DFT results

stillwellite-type SrBPO5, neutral O-site vacancy (next to 1 B and 1 P), calculated in a cell of 24 atoms by HISS => calculated widest gap near the Fermi level 7.325 eV, calculated gap between filled and empty levels 7.325 eV
Ti5Ga2Sn [Fmmm], Sb substituting for Sn, 1 in 4 by PBEsol => density of states within about 0.4 eV of the Fermi level 1.230 states/eV per atom
Ba5LaO6 [C2/m], neutral He interstitial, 36-atom cell by r2SCAN => largest shift of a host atom 0.122 Å
Sb6SSe3Te5 [#8] by r2SCAN+D4 => hole mass (harmonic mean over directions) 0.240 m_e
MoWTa2O11 [#160], free-standing 2D crystal, 2-layer slab by HISS => calculated band gap 4.88 eV
VO [P4/nmm], (100) surface, 4.2 Å film by HISS => density of states within about 0.2 eV of the Fermi level 0.166 states/eV per atom
Cd2HgSeTe2 [C2], neutral Hg vacancy, 24-atom cell by r2SCAN => calculated widest gap near the Fermi level 0.620 eV, calculated gap between filled and empty levels 0.000 eV
CrAuSe4 [P2/m], neutral Au vacancy, 24-atom cell by HSE06 => calculated gap between filled and empty levels 0.000 eV
AgSr4(001) surface [#87], 8.1 Å slab by r2SCAN+D3(BJ)-ATM+SOC (remark: doubtful: it includes the strain energy of another functional's geometry) => surface energy 0.54 J/m2
Bi2PtNi(11-20) surface [#164], 4.3 Å slab by HSE06 (remark: doubtful: it includes the strain energy of another functional's geometry) => surface energy 0.51 J/m2
SnTi2S6 [#162], In substitutional on Ti, 1 of 6 replaced by r2SCAN+D3(BJ) => density of states within about 0.4 eV of the Fermi level 0.310 states/eV per atom
Sn3TaS2Se6 [#10] by TM => density of states within about 0.4 eV of the Fermi level 0.212 states/eV per atom
Ag2SiS3(100) surface [#36], 17.1 Å slab by LDA (remark: doubtful: it includes the strain energy of another functional's geometry) => surface energy 0.22 J/m2
Ru4WTi3(11-20) surface [#166], 4.3 Å slab by r2SCAN => mean distance to the nearest neighbour 2.505 Å, distance between the film's outermost nuclei 2.222 Å, shortest distance between two atoms 2.469 Å
ScNiGe [Pnma], (010) surface, 6.1 Å film by PET-OMat-S (machine-learned potential) => surface energy 1.62 J/m2
MgCaBa3 [#63] by HSE06 => density of states within about 0.4 eV of the Fermi level 1.168 states/eV per atom
Cs2Po5 [#12] by HSE06 => calculated band gap 0.00 eV
In3GaTe4 [Cm] by r2SCAN+D3(BJ) => volume 34.5 Å³/atom
AuAgCs2Cl2Br4 [#139] by PBEsol => lowest optical phonon at the zone centre (negative if imaginary) 20.76 cm⁻¹
KRb2At3(11-20) surface [#164], 10.4 Å slab by BEEF-vdW => electron affinity 2.67 eV
B2 RuTi [#221], Pb substitutional on Ru, 1 of 16 replaced by HSE06 => density of states within about 0.4 eV of the Fermi level 0.226 states/eV per atom
Pd2LaBaSb2(11-20) surface [#164], 6.8 Å slab by r2SCAN => mean distance to the nearest neighbour 2.873 Å, distance between the film's outermost nuclei 4.950 Å, shortest distance between two atoms 2.626 Å
ZnCaP(001) surface [#12], 12.5 Å slab by r2SCAN => ionization energy 3.01 eV
ordered Mg0.25Cd0.5Zn0.25S(11-20) surface [#160], 10.0 Å slab by r2SCAN => electron affinity 3.80 eV